* Ag2 Fe1 Se4 Sn1 [Pmn2₁, orthorhombic]: PET-OMat-S (machine-learned potential) (remark: not the ground state) formation energy from the elements -0.21 eV atom⁻¹ [experiment: Ag2 Fe1 Se4 Sn1 (phase not stated): formation enthalpy -252.4 kJ/mol, or -0.327 eV/atom (298 K, EMF of galvanic cells)]
* Ca1 Rh1 Zn1(0 1 0) [Pnma, orthorhombic], d_slab = 6.6 Å: HSE average DOS within approximately ±0.2 eV of the Fermi level 0.363 states/eV per atom
* Br1 Cs2 I3 Pb1(1 0 0) [Immm, orthorhombic], d_slab = 8.8 Å: HSE average distance from each atom to its closest neighbor 3.302 angstrom, height difference between the highest and lowest nuclei in the film 6.095 angstrom, shortest interatomic distance 2.878 angstrom
* Hf3 O1 Zr1 [P1, triclinic], V_Zr× center (13-fold site), supercell size: 30 atoms, reference: pure elements: r²SCAN energy of formation 3.05 eV
* Ba1 Cu1 S2 [P4/mmm, tetragonal]: HSE average DOS within approximately ±0.4 eV of the Fermi level 0.263 states/eV per atom, isotropic shear modulus μ (Hill approximation) 26.18 GPa, Hill Young's modulus E_H 67.82 GPa, C11 115.3 GPa, C12 53.64 GPa, C13 22.34 GPa
* Mo2 Ta3 W1(1 0 1) [P4/mmm, tetragonal], d_slab = 9.1 Å: r²SCAN work function Φ 3.81 eV
* Al1 La2 Si1(0 1 0) [Pmc2₁, orthorhombic], d_slab = 12.1 Å: LDA theoretical band gap E_g 0.00 eV
* Ni4 Si4 Ta1 Zr1 [Cmmm, orthorhombic]: LDA formation energy from the elements -0.74 eV atom⁻¹
* Li2BaMg2Si2 [R-3m], (10-10) surface, 3.9 Å film: GGA-PBEsol average DOS within approximately ±0.2 eV of the Fermi level 0.369 states/eV per atom
* N4 Si2 Sn1 [Cc, monoclinic], O_N center (site 2 of 4), on 1 of 16 sublattice sites: TASK total spin magnetic moment of the cell 1 μB, highest spin moment of any atom 0.334 μB
* Ag1 In1 Pd1 Rh1(1 1 0) [F-43m, cubic], d_slab = 6.7 Å: MACE-MPA-0 (machine-learned potential) surface energy per unit area 1.09 J/m²
* Au1 Pd2 Zn3 [P4/mmm, tetragonal], Zn_Pd× center, supercell size: 24 atoms, reference: pure elements: GGA-PBEsol energy of formation 1.20 eV
* Cd4 Hg4 S5 Te3 [Pm, monoclinic], Zn_Cd center (site 1 of 4), on 1 of 8 sublattice sites: HSE theoretical energy gap between occupied and unoccupied states 0.021 eV
* Al3 Ga3 In2 Sb8 [P1, triclinic], As_Sb center (site 6 of 8), on 1 of 16 sublattice sites: HSE (remark: doubtful: it includes the strain energy of another functional's geometry) energy of substitution -0.21 eV
* Al1 In1 Li2 Se4 [I-42m, tetragonal]: r2SCAN+D3(BJ) theoretical maximum gap around the Fermi energy 2.027 eV, theoretical energy gap between occupied and unoccupied states 2.027 eV
* Cd1 Hg4 Se4 Te1 [I-4m2, tetragonal]: GGA-PBEsol isotropic shear modulus μ (Hill approximation) 13.91 GPa, Hill Young's modulus E_H 38.16 GPa, C11 74.25 GPa, C12 31.49 GPa, C13 44.18 GPa, C33 58.13 GPa
* Cs1 K1 Na1 P1 [P-3m1, trigonal]: HSE12s theoretical band gap E_g 0.92 eV
* Al3 Pt2 [P-3m1, trigonal], Na_Pt center, on 1 of 18 sublattice sites: LDA (remark: doubtful: it includes the strain energy of another functional's geometry) energy of substitution 4.20 eV
* C2 Ga1 S1 Ti4 [P-6m2, hexagonal]: HSE average DOS within approximately ±0.4 eV of the Fermi level 0.243 states/eV per atom
* orthorhombic AgCNS [Pnnm], W substituting for Ag, 1 in 8: GGA-PBEsol energy of substitution 3.52 eV
* Au1 Ga1 Mg2 Sr1 [I4mm, tetragonal], Ca_Mg center, on 1 of 10 sublattice sites: vdW-DF-C09 average DOS within approximately ±0.4 eV of the Fermi level 0.588 states/eV per atom
* CsKI2O6 [Pm]: GGA-PBEsol (remark: doubtful: the cell and its end members may not have kept one structure) mixing enthalpy with respect to Pmn21 CsIO₃ and Pmn21 KIO₃ 5.875 meV/atom
* Al1 In1 N3 Sc1(0 1 0) [C2/c, monoclinic], d_slab = 9.3 Å: HSE ionization energy 5.25 eV
* Cs2 Hg3 Se4 [C2/m, monoclinic], Se_Hg× center (next to 2 Se), 36-atom supercell: LDA theoretical maximum gap around the Fermi energy 0.868 eV, theoretical energy gap between occupied and unoccupied states 0.868 eV [experiment: undoped Cs2 Hg3 Se4 (Ibam): band gap 2.1 eV]